DFT results

PET-OMat-S (machine-learned potential) gives TaNb2C2 (R-3m) (remark: without LO-TO splitting) a maximum zone-center phonon frequency (no LO-TO splitting) of 619 cm^-1.

PBEsol gives RhPdZnGa (F-43m) (remark: without LO-TO splitting) a maximum zone-center phonon frequency (no LO-TO splitting) of 202 cm^-1.

SevenNet-l3i5 (machine-learned potential) gives orthorhombic iron(II) selenate (Pmn2_1) (remark: not the ground state; without LO-TO splitting) a maximum zone-center phonon frequency (no LO-TO splitting) of 861 cm^-1.

PBEsol predicts that orthorhombic Cd2MgSSe2 (Imm2) (remark: without LO-TO splitting) has a maximum zone-center phonon frequency (no LO-TO splitting) of 330 cm^-1.

PBEsol gives monoclinic Fe2Ni3Pt4 (C2/m) (remark: without LO-TO splitting) a maximum zone-center phonon frequency (no LO-TO splitting) of 244 cm^-1.

PBEsol predicts that rhombohedral CInZr6 (R-3) (remark: without LO-TO splitting) has a maximum zone-center phonon frequency (no LO-TO splitting) of 575 cm^-1.

PET-OMat-S (machine-learned potential) gives rhombohedral Al2MgPt4Y (R-3m) (remark: without LO-TO splitting) a maximum zone-center phonon frequency (no LO-TO splitting) of 369 cm^-1.

PET-OMAD-S+D3(BJ) (machine-learned potential) gives rhombohedral O11Ta2W2 (R-3m) (remark: without LO-TO splitting) a maximum zone-center phonon frequency (no LO-TO splitting) of 1055 cm^-1.

PBEsol gives tetragonal MgNiRh2 (I-4m2) (remark: without LO-TO splitting) a maximum zone-center phonon frequency (no LO-TO splitting) of 337 cm^-1.

PBEsol predicts that orthorhombic Mg2Rh (Cmcm) (remark: without LO-TO splitting) has a maximum zone-center phonon frequency (no LO-TO splitting) of 394 cm^-1.

PBEsol gives Zr2TiVN4 (R3m) (remark: without LO-TO splitting) a maximum zone-center phonon frequency (no LO-TO splitting) of 574 cm^-1.

PBEsol predicts that hexagonal IrNi5 (P-62m) (remark: without LO-TO splitting) has a maximum zone-center phonon frequency (no LO-TO splitting) of 285 cm^-1.

EAM (force field) predicts that tetragonal Ta4W5 (I4/mmm) (remark: without LO-TO splitting) has a maximum zone-center phonon frequency (no LO-TO splitting) of 189 cm^-1.

PBEsol predicts that orthorhombic CsGaHg2Te4 (I222) (remark: without LO-TO splitting) has a maximum zone-center phonon frequency (no LO-TO splitting) of 204 cm^-1.

PBEsol predicts that tetragonal AsF5ORb2 (I4mm) (remark: without LO-TO splitting) has a maximum zone-center phonon frequency (no LO-TO splitting) of 846 cm^-1.

SevenNet-0 (machine-learned potential) gives trigonal AgMnSe2 (P-3m1) (remark: without LO-TO splitting) a maximum zone-center phonon frequency (no LO-TO splitting) of 166 cm^-1.

MACE-MPA-0+D3(BJ) (machine-learned potential) predicts that Mo5Se9Te (Cm) (remark: without LO-TO splitting) has a maximum zone-center phonon frequency (no LO-TO splitting) of 331 cm^-1.

rVV10 predicts that HMnCl3 (P-1) (remark: not the ground state; without LO-TO splitting) has a maximum zone-center phonon frequency (no LO-TO splitting) of 2358 cm^-1.

MACE-MPA-0 (machine-learned potential) gives monoclinic CoScSi2Zr (C2/m) (remark: without LO-TO splitting) a maximum zone-center phonon frequency (no LO-TO splitting) of 401 cm^-1.

PET-MAD-S 1.6 (machine-learned potential) gives V4GaGeC2 (P-6m2) (remark: without LO-TO splitting) a maximum zone-center phonon frequency (no LO-TO splitting) of 682 cm^-1.

r2SCAN gives tetragonal Co3Hf2Zr (P4/mmm) (remark: doubtful; without LO-TO splitting) a maximum zone-center phonon frequency (no LO-TO splitting) of 225 cm^-1.

PBEsol gives trigonal AgCu3Ti2 (P3m1) (remark: without LO-TO splitting) a maximum zone-center phonon frequency (no LO-TO splitting) of 255 cm^-1.

PBEsol gives rhombohedral Al5As2P2Sb (R3m) (remark: without LO-TO splitting) a maximum zone-center phonon frequency (no LO-TO splitting) of 444 cm^-1.

MACE-MPA-0 (machine-learned potential) predicts that monoclinic FeIr5 (Cm) (remark: without LO-TO splitting) has a maximum zone-center phonon frequency (no LO-TO splitting) of 206 cm^-1.

PBEsol predicts that orthorhombic B4Mo2NbV (Amm2) (remark: without LO-TO splitting) has a maximum zone-center phonon frequency (no LO-TO splitting) of 789 cm^-1.

PBEsol predicts that monoclinic iron(II) tantalate (C2/m) (remark: without LO-TO splitting) has a maximum zone-center phonon frequency (no LO-TO splitting) of 832 cm^-1.

MACE-MPA-0 (machine-learned potential) gives tetragonal NbO4Sr2 (I4/mmm) (remark: without LO-TO splitting) a maximum zone-center phonon frequency (no LO-TO splitting) of 556 cm^-1.

MACE-MPA-0 (machine-learned potential) gives tetragonal Li2MgO4Ti (I-4m2) (remark: without LO-TO splitting) a maximum zone-center phonon frequency (no LO-TO splitting) of 572 cm^-1.

PET-OMAD-S (machine-learned potential) gives V3W2Mo3 (Immm) (remark: without LO-TO splitting) a maximum zone-center phonon frequency (no LO-TO splitting) of 292 cm^-1.

EAM (force field) gives rhombohedral CoNi3Pt (R3m) (remark: without LO-TO splitting) a maximum zone-center phonon frequency (no LO-TO splitting) of 302 cm^-1.

MACE-MPA-0 (machine-learned potential) gives tetragonal CaCu2P2 (P4/nmm) (remark: without LO-TO splitting) a maximum zone-center phonon frequency (no LO-TO splitting) of 308 cm^-1.

PBEsol gives Sc6Se2S3 (C2/m) (remark: without LO-TO splitting) a maximum zone-center phonon frequency (no LO-TO splitting) of 366 cm^-1.